Relaxed structures from a DFT study of the gas-phase reaction Mo(CO)5 + Si(OH)(NH2)3 → MoH(OSi(NH2)3)(CO)5; second reactant: a molecular model of a silanol on nitride, surface modeled: silicon nitride

They can include metastable forms and fragments. Learned potentials proposed many of the starting structures.

A free molecule (5 C, 7 H, 1 Mo, 3 N, 6 O and 1 Si atoms, singlet), relaxed in ωB97X-D3(BJ):
23
pbc="F F F"
Mo 1.403 0.319 -0.694
C 2.21 1.092 1.075
O 2.608 1.494 2.057
C -0.043 1.815 -0.909
O -0.774 2.662 -1.097
C 0.292 -0.632 -2.211
O -0.303 -1.144 -3.028
C 2.72 -1.274 -0.355
O 3.427 -2.137 -0.15
C 2.629 0.734 -2.182
O 3.35 0.957 -3.056
H 2.194 1.794 -1.064
N -1.89 -2.055 1.588
H -1.227 -2.638 2.073
H -2.817 -2.145 1.972
Si -1.343 -0.574 0.901
N -1.461 0.904 1.809
H -0.802 1.03 2.565
H -2.373 1.231 2.095
N -2.383 -0.27 -0.439
H -2.75 0.642 -0.654
H -2.889 -1.013 -0.891
O 0.221 -0.792 0.594
